Simulation summary

formula; symmetry; method; mean electron mass [electron masses]
CuF4Li; P21/c, no. 14; r2SCAN meta-GGA; 5.30
Hg2O4Te; C2/c, no. 15; r2SCAN+rVV10; 0.49
Ba2IrO4; P4/mmm, no. 123; r2SCAN meta-GGA; 11.00
CuBF4; P21/c; r2SCAN meta-GGA; 1.20
Ba2LaNbO6; P21/c, no. 14; r2SCAN meta-GGA; 0.88
F8GaHg2Na; P2/m, no. 10; r2SCAN meta-GGA; 0.52
GaLuO3; P63/mmc, no. 194; r2SCAN meta-GGA; 0.35
rubidium orthoborate; P21/c, no. 14; r2SCAN meta-GGA; 0.48
Ba4InIrO8; Cmmm, no. 65; r2SCAN meta-GGA; 13.00
Ba2GdO6Sb; R-3, no. 148; r2SCAN meta-GGA; 0.40
α-copper(II) molybdate; P-1, no. 2; r2SCAN meta-GGA; 11.00
CaMnSn2Br8; P2/m; r2SCAN+U+rVV10; 1.10
AsCuKRb; P21/m, no. 11; r2SCAN+rVV10; 0.42
Co2NiRb2S4; Fmmm, no. 69; r2SCAN meta-GGA; 6.70
Br2ClHRb4; P2/m, no. 10; r2SCAN+rVV10; 1.30
SrTiF6; Fm-3m; r2SCAN meta-GGA; 9.50